Calculated properties

Calculations on BaBi2S3O3 [Cm] with HSE06 (remark: doubtful: the cell and its end members may not have kept one structure) yield a ΔE_mix vs. P-31m BaBi2O6 and P-31m BaBi2S6 of 1.429 meV/atom.